DFT results

crystal; case; method; remark; ΔE_f w.r.t. 0.5 SrTiO3 + 0.5 SrHfO3 (both perovskite) [meV per formula unit]
perovskite SrTiO3/SrHfO3 (110) superlattice; 2 and 2 cation planes in turn, stress-free; r²SCAN+rVV10; not checked against measurements; 74.2